- tetragonal Ti2N(110)/zinc-blende ZnTe(110): r2SCAN+rVV10 with HSE06 band edges (remark: this method failed a lab check: a barrier's change between two metals on one substrate) φBn 0.88 eV, φBp 1.15 eV